Calculated properties

Within DFT (r2SCAN), Zn migration by the vacancy mechanism in HfB2 (space group P6/mmm) (on Hf's site, paired with a vacancy of Hf) (remark: not checked against measurements; may not be converged with the cell's size) is found to have a vacancy–solute binding energy, positive for attraction of -0.18 eV. La diffusion via vacancies in trigonal Ta2C (space group P-3m1) (substituting for Ta, as a complex with a vacant Ta site) was studied in DFT (r2SCAN) (remark: not checked against measurements), where its vacancy–solute binding energy, positive for attraction equals 2.98 eV. Zn diffusion via vacancies in cubic NbC (space group Fm-3m) (substituting for C, as a complex with a vacant C site) was studied in DFT (r2SCAN) (remark: not checked against measurements), where its vacancy–solute binding energy, positive for attraction equals -0.06 eV. Within PBEsol on r2SCAN geometries, Ge diffusion via vacancies in tetragonal Ti2CN (space group I4_1/amd) (ordered alloy, substitutional on the Ti site, paired with a Ti vacancy) (remark: not checked against measurements) is found to have a vacancy–solute binding energy, positive for attraction of 0.25 eV. Within PBEsol on r2SCAN geometries, Ga migration by the vacancy mechanism in RuAl (space group Pm-3m) (on Al's site, paired with a vacancy of Al) (remark: not checked against measurements; a structure wasn't relaxed in its final electronic state; the vacancy wasn't relaxed in its final electronic state; in the lowest pair an atom of Ru has filled the Al vacancy and left its own site empty) is found to have a vacancy–solute binding energy, positive for attraction of 0.13 eV. Within PBEsol on r2SCAN geometries, Hf diffusion via vacancies in hexagonal Ti2AlC (space group P6_3/mmc) (substituting for Al, as a complex with a vacant Al site) (remark: not checked against measurements) is found to have a vacancy–solute binding energy, positive for attraction of 0.02 eV. Within PBEsol on r2SCAN geometries, Cd diffusion via vacancies in cubic RuSi (space group Pm-3m) (substituting for Ru, as a complex with a vacant Ru site) (remark: not checked against measurements; may not be converged with the cell's size) is found to have a vacancy–solute binding energy, positive for attraction of 0.30 eV. Within RPBE on r2SCAN geometries, Au migration by the vacancy mechanism in WC (space group P-6m2) (on C's site, paired with a vacancy of C) (remark: not checked against measurements; the host rearranges differently round the pair and the lone vacancy) is found to have a vacancy–solute binding energy, positive for attraction of 0.80 eV. V migration by the vacancy mechanism in TaSi2 (space group P6222) (on Ta's site, paired with a vacancy of Ta) was studied in RPBE on r2SCAN geometries (remark: not checked against measurements), where its vacancy–solute binding energy, positive for attraction equals 0.06 eV. Bi diffusion via vacancies in hexagonal Ti2AlN (space group P6_3/mmc) (substituting for Al, as a complex with a vacant Al site) was studied in DFT (r2SCAN) (remark: not checked against measurements), where its vacancy–solute binding energy, positive for attraction equals 0.51 eV. Hf diffusion via vacancies in orthorhombic MoN (space group Pnma) (substituting for Mo, with an Mo vacancy partner, cell setting b < c < a) was studied in DFT (r2SCAN) (remark: not checked against measurements; the perfect host can distort, which makes this less sure; a structure wasn't relaxed in its final electronic state), where its vacancy–solute binding energy, positive for attraction equals 0.67 eV. Within PBEsol on r2SCAN geometries, Mo diffusion via vacancies in tetragonal TiAl3 (space group I4/mmm) (starting from an Mo_Al–V_Al pair, whose minimum-energy arrangement puts Mo on the Ti sublattice) (remark: not checked against measurements; a lower, disordered structure isn't counted; the host rearranges differently round the pair and the lone vacancy) is found to have a vacancy–solute binding energy, positive for attraction of 0.79 eV.